Simulation summary

NiRhZn2 (space group No. 225) by HSE06 -> average DOS within approximately ±0.2 eV of the Fermi level 0.234 states/eV per atom, avg. Fermi velocity v_F 8.188 10⁵ m/s
BiBr6CsSr (space group No. 149), (11-20) slab, 7.6 Å film by HSE06 -> CBM depth below vacuum 2.6 eV